First-principles data

We ran PBEsol + transition-state theory with r²SCAN vibrations on a v_Al center in Ni2Al3 (P-3m1) (remark: the same calculation in r2SCAN missed its lab check on diffusion in compounds) and found that its log₁₀ of the defect's own diffusivity parallel to c (cm²/s, not multiplied by defect concentration) at 300 °C is -10.7.